Computed values

crystal, space group, method, modulus of rigidity [GPa], tensile modulus [GPa]
LaCuO2, "P6_3/mmc, hexagonal", PBEsol, 27, 74
Zr3TaC3Bi2, "P3m1, trigonal", r2SCAN, 32, 82